Simulation summary

Within HSEsol, Ba6PdN (R-3) is found to have a density of states within about 0.4 eV of the Fermi level of 0.794 states/eV per atom.
ordered In₀.₅Ga₀.₅Al₅N₅As (P1, triclinic) was studied in r2SCAN, where its density of states within about 0.4 eV of the Fermi level equals 0.031 states/eV per atom and its energy of mixing from GaAl5N5As and InAl5N5As in the Cm structure equals -0.106 meV/atom.
A neutral C vacancy (next to 4 Si) in WSi2C3 (P3m1) (24-atom cell) was studied in TM, where its density of states within about 0.4 eV of the Fermi level equals 0.336 states/eV per atom.
Within r2SCAN, a Ta atom occupying a Sc lattice site in BaSc₂S₃ (P3̄m1, trigonal) (1 out of 8) (remark: doubtful) is found to have a density of states within about 0.4 eV of the Fermi level of 0.410 states/eV per atom.
Sc₃Bi₂Se (C2/m, monoclinic) was studied in r²SCAN+SOC, where its density of states within about 0.4 eV of the Fermi level equals 0.459 states/eV per atom.
A Cu atom occupying a Nb lattice site in cubic Laves phase NbCo₂ (1 out of 8) was studied in HSEsol, where its density of states within about 0.4 eV of the Fermi level equals 0.455 states/eV per atom, its spin polarisation near the Fermi level equals 5.10 %, its net spin moment of the cell equals 34.97 μB and its largest spin moment on one atom equals 2.225 μB.
SnZn₂HgS₄ (P4̄2m, tetragonal) was studied in LDA, where its density of states within about 0.4 eV of the Fermi level equals 0.099 states/eV per atom.
A neutral Rh antisite on the Sn site (7-fold site) in Rh₃Sn₇ (Im3̄m, cubic) (40-atom simulation cell) was studied in OFR2, where its density of states within about 0.4 eV of the Fermi level equals 0.394 states/eV per atom.
An In atom occupying an Au lattice site (site 4 of 5) in Sr₄Au₅Ge₃ (Cm, monoclinic) (1 out of 15) was studied in SOGGA, where its density of states within about 0.4 eV of the Fermi level equals 0.367 states/eV per atom.
Within PBEsol, a neutral Ni antisite on the Al site (8-fold site) in PtNi₆AgAl₈ (Cmmm, orthorhombic) (32-atom simulation cell) is found to have a density of states within about 0.4 eV of the Fermi level of 0.444 states/eV per atom.
Within r²SCAN+SOC, Te substituting for S in Pd3S (Cmcm) (25% Te) is found to have a density of states within about 0.4 eV of the Fermi level of 0.513 states/eV per atom.
Within r2SCAN, a Li atom occupying a Co lattice site in L21 Co₂FeSi (1 out of 16) is found to have a density of states within about 0.4 eV of the Fermi level of 0.408 states/eV per atom, a spin polarisation near the Fermi level of -32.02 %, a net spin moment of the cell of 45.3 μB and a largest spin moment on one atom of 3.057 μB.
An In atom occupying a Mg lattice site in Mg₃Pt₃Al₂ (P6₃/mcm, hexagonal) (1 out of 12) was studied in PBEsol, where its density of states within about 0.4 eV of the Fermi level equals 0.346 states/eV per atom.
A neutral vacant Bi site (site 1 of 3) in La₂RhBi₄ (P4̄m2, tetragonal) (28-atom simulation cell) was studied in PBEsol, where its density of states within about 0.4 eV of the Fermi level equals 0.703 states/eV per atom.
Nb₂CN (P3m1, trigonal) was studied in r2SCAN, where its density of states within about 0.4 eV of the Fermi level equals 0.380 states/eV per atom.
Nb₆Fe₇ (R3̄m, rhombohedral) was studied in PBEsol, where its density of states within about 0.4 eV of the Fermi level equals 1.190 states/eV per atom, its spin polarisation near the Fermi level equals -6.96 % and its largest spin moment on one atom equals 1.270 μB.
Within r²SCAN+SOC, a Te atom occupying a P lattice site in ordered In₀.₇₅Ga₀.₂₅P₀.₂₅Sb₀.₇₅ (R3m, rhombohedral) (1 out of 4) is found to have a density of states within about 0.4 eV of the Fermi level of 0.134 states/eV per atom.
A Ta atom occupying a vanadium lattice site (next to 8 Mo and 6 V) in VMo (Pmmn, orthorhombic) (25% Ta substitution) was studied in HSE06, where its density of states within about 0.4 eV of the Fermi level equals 0.626 states/eV per atom.
A neutral vacant Ir site (next to 6 Ir, 4 Sc and 4 Ti) in Sc₃TiIr₄ (P4/mmm, tetragonal) (32-atom simulation cell) was studied in PBEsol, where its density of states within about 0.4 eV of the Fermi level equals 0.514 states/eV per atom.
Within AM05, Hf6Ir5Rh (P-1) is found to have a density of states within about 0.4 eV of the Fermi level of 0.473 states/eV per atom.
Within PBEsol, Y₄PdNi (C2/c, monoclinic) is found to have a density of states within about 0.4 eV of the Fermi level of 1.193 states/eV per atom.
Within HSE06, Sn3PbSi2 (I-4m2) is found to have a density of states within about 0.4 eV of the Fermi level of 0.048 states/eV per atom.
Within r²SCAN+SOC, a vanadium atom occupying a Ti lattice site in Ti₂ZnN MAX phase (1 out of 16) is found to have a density of states within about 0.4 eV of the Fermi level of 0.503 states/eV per atom.
A C atom occupying a N lattice site in ZrNb₂N₃ (R32, rhombohedral) (4.17% C substitution) was studied in r2SCAN, where its density of states within about 0.4 eV of the Fermi level equals 0.338 states/eV per atom.
Within PBEsol, an Y atom occupying an Yb lattice site in YbAu₂ (I4/mmm, tetragonal) (1 out of 9) is found to have a density of states within about 0.4 eV of the Fermi level of 4.766 states/eV per atom.
Si substituting for C in TiNbGaC (P-6m2) (25% Si) was studied in r²SCAN+D3(BJ)-ATM, where its density of states within about 0.4 eV of the Fermi level equals 0.428 states/eV per atom.
A neutral vacant Ta site in ordered Ta₀.₅Nb₀.₅Co₂ (P6̄m2, hexagonal) (36-atom simulation cell) was studied in PBEsol, where its density of states within about 0.4 eV of the Fermi level equals 1.371 states/eV per atom, its spin polarisation near the Fermi level equals -8.18 %, its net spin moment of the cell equals 9.652 μB and its largest spin moment on one atom equals 0.666 μB.
A Mn atom occupying an Ir lattice site in Y₂Ir₃Zn (R3̄m, rhombohedral) (1 out of 12) was studied in r²SCAN+rVV10, where its density of states within about 0.4 eV of the Fermi level equals 0.659 states/eV per atom, its spin polarisation near the Fermi level equals -6.08 %, its net spin moment of the cell equals 3.718 μB and its largest spin moment on one atom equals 3.650 μB.
Fe₂NiAs (I4̄, tetragonal) was studied in r2SCAN, where its density of states within about 0.4 eV of the Fermi level equals 0.645 states/eV per atom, its spin polarisation near the Fermi level equals -48.19 % and its largest spin moment on one atom equals 2.708 μB.
ordered Ba₀.₅Sr₂.₅Mg₂ (P4/mmm, tetragonal) was studied in PBEsol, where its density of states within about 0.4 eV of the Fermi level equals 1.052 states/eV per atom.
Within LDA, a neutral vacant La site in cubic Laves phase LaAl₂ (Fd3̄m, cubic) (24-atom simulation cell) is found to have a density of states within about 0.4 eV of the Fermi level of 0.545 states/eV per atom.
Within PBEsol, Au₅Ga₂Sn₂ (P1̄, triclinic) is found to have a density of states within about 0.4 eV of the Fermi level of 0.330 states/eV per atom, a shear modulus (Hill average) of 23.65 GPa, a Young's modulus (Hill average) of 65.67 GPa, a Poisson's ratio (Hill average) of 0.388, a longitudinal speed of sound in a polycrystal of 3.184 km/s and a transverse speed of sound in a polycrystal of 1.361 km/s.